| Crystal | Space group | Case | Functional | Remark | Result |
|---|---|---|---|---|---|
| N substituting for O, with F added, near the a-HfO₂/a-In₂O₃ interface | - | 2.3 Å into the amorphous In2O3 from interface 1 | HISS | one site in one model; includes a wider rearrangement of the stack; an unsure charge correction; the same calculation in HSE06 missed its lab check | transition level above valence band of amorphous In2O3 (+6/+4) 1.45 eV |
| Ni | - | germanium-vacancy complex, in the lowest form on its migration path | RPBE | this method missed its lab check | relaxation volume -1.8 Å³ |
| hydroxylated hexagonal La2O3(0001), with 10.0 OH per nm² | - | C atom (in C2H3O2; bonded to 2 O and C) of the adsorbed product of the step OH* + AcOH → OAc* + H2O, coverage 0.83 per nm² | HSE06 ΔSCF on r2SCAN+rVV10 geometries | not checked against measurements; one of several forms of this termination; the surface is metastable, as it has a lower form; the product may have lower forms; a little less sure, as it converged slowly | core-level C 1s binding-energy shift (relative to C bonded to 2 O and C in gaseous AcOH) -2.61 eV |
| reactant adduct in the vapor-phase protolysis step In(CH₃)F₂ + HF → InF₃ + CH₄ | - | singlet | ωB97X-D3(BJ) | - | In-C distance (bond that the reaction breaks) 2.10 Å; In-C Mayer bond order (bond that the reaction breaks) 1.12; H-F distance (bond that the reaction breaks) 1.00 Å; H-F Mayer bond order (bond that the reaction breaks) 0.74; In-F distance (bond that the reaction forms) 2.34 Å; In-F Mayer bond order (bond that the reaction forms) 0.27 |
| oxygen vacancy (V_O) in the vicinity of the HfO₂/GaAs(110) interface | - | 3.2 Å into the amorphous HfO2 from interface 1, the upper (110) face of GaAs against HfO2, at a site bonded to 4 Hf, Fermi level at the VBM of GaAs, against O2 molecules | HISS | one site in one model; not checked against measurements | formation energy (charge +1) 6.07 eV; formation energy (charge 0) 6.69 eV |
| reaction Si(OH)₃-OTi(OH)₃ + HF₂⁻ (aqueous Si–O cleavage, Ti silicate cluster model) | - | 3 further explicit waters, etchant at 1 mol/L, associative path | ωB97M-V/C-PCM//B3LYP-D4 | this method missed its lab check; the change with temperature is unreliable; the metal has fewer neighbors than in many solids, so may react far more easily than its film; the metal may hold too few waters; forms with a further bridge, which can be much lower, were left out | log10 of the Eyring rate per bond in s⁻¹ (80 °C, 1 mol/L of etchant) 7.5 |
| CH2 adsorbed on Si-terminated IrSi(011) (axes b < a < c) precovered with 8.9 CH3 per nm² | - | 1.57 nm² cell | r2SCAN+rVV10//rev-vdW-DF2 | the same calculation in rev-vdW-DF2 missed its lab check on clean surfaces; the layer has a lower arrangement that the search missed | formation energy (against CH4(g) and H2(g)) 1.11 eV; change in adsorption energy from the clean surface (positive if weaker) 0.51 eV |
| 4H-SiC | P6₃mc | magnesium replacing silicon neighboring oxygen replacing carbon, 4H polytype, charge +1, spin 1/2, on the hexagonal site of C and the quasi-cubic site of Si, about C1 symmetry, nucleus: C with 4 Si at 1.88 to 1.90 Å, 2.89 Å from the atom with the most spin, the higher in isotropic coupling's size of 2 such | PBEsol on HSE06 geometries | - | isotropic ¹³C hyperfine coupling a 9.36 MHz; axial ¹³C hyperfine coupling b (A∥ = a + 2b) 5.95 MHz; net spin on the atom (in its Voronoi cell) 0.055 electrons |
| unsupported 12-cation-layer HfO₂ (110) slab cleaved from the tetragonal P42/nmc phase | - | indexed on a 3.6 × 3.6 × 5.2 Å cell, bare | r2SCAN+rVV10 | not checked against measurements; it may have no barrier to the lower form; only metastable | surface stress along the cell's 5.04 Å edge (positive if tensile) 1.80 N/m; surface stress perpendicular to the cell's 5.04 Å edge (positive if tensile) 6.11 N/m |
| peracetic acid oxidation of the Ge-H bond of the germanium model cluster Ge(GeH₃)F₂-H in water | - | 3 further explicit waters, etchant at 1 mol/L, multistep oxidation | r2SCAN-D4/SMD//B3LYP-D4 | this method missed its lab check | Gibbs energy of the reactant complex relative to the separated reactants (25 °C) 22.5 kJ/mol; Gibbs energy of the intermediate relative to the separated reactants (adduct, 25 °C) 31.6 kJ/mol; Gibbs energy of the second transition state relative to the separated reactants (H-O forms, Ge-H breaks, O-O breaks and H transfer, 25 °C) 68.6 kJ/mol; Gibbs energy of the product complex relative to the separated reactants (25 °C) -364.9 kJ/mol |
| ruthenium (0001) bearing a complete H adlayer in the fcc positions | - | C atom (bonded to 3 H and C; one of 6 alike) of intact adsorbed SiH2(NHtBu)2, coverage 0.63 per nm² | PBEsol ΔSCF on r2SCAN+rVV10 geometries | its lab check passed, but had no case like this; at best metastable, as a reacted form is lower; the hole is probably overscreened in this small cell; a charge-transfer final state, so the main line may lie higher | core-level C 1s binding energy (from the Fermi level, calibrated to one measured line) 284.96 eV |
| single Cu atom adsorbed on the Au(111) surface at a biaxial tensile strain of 1.5% | - | - | r2SCAN+rVV10 | - | distance to the nearest Au atom (at the easiest hop's saddle) 2.43 Å; height above the clean surface's outermost atom (at the easiest hop's saddle) 1.67 Å; Bader charge (at the easiest hop's saddle) 0.31 e; magnitude of its Hirshfeld spin moment (at the easiest hop's saddle) 0.00 μB |